Calculated properties

H-covered InP(110) at a coverage of 10.9 H atoms/nm², starting from the clean surface, reaction 1/2 H2(g) → H(surface), 1.47 nm^2 surface supercell by (RPA+rSE)@PBEsol//r2SCAN+rVV10 (remark: r2SCAN+rVV10 missed its lab check on metals; a rebuilt layer, which a real surface needn't reach) -> average reaction energy from zero to this coverage -0.04 eV
N-covered Rh(111) at a coverage of 8.0 N atoms/nm², starting from the clean surface, reaction 1/2 N2(g) → N(surface), 0.75 nm^2 surface supercell by rev-vdW-DF2//r2SCAN+rVV10 (remark: r2SCAN+rVV10 missed its lab check; r2SCAN+rVV10's magnetism here may be an artefact) -> average reaction energy from zero to this coverage 0.00 eV, coverage-averaged reaction energy, 5.4 nm⁻² → this coverage 0.70 eV
initially bare GaAs(110), after adsorbing 3.0 Cl per nm², reaction Cl(g) → Cl(surface), 1.35 nm² cell by RPBE//r2SCAN+rVV10 (remark: r2SCAN+rVV10 missed its lab check on metals; a rebuilt layer, which a real surface needn't reach) -> average reaction energy from zero to this coverage -2.86 eV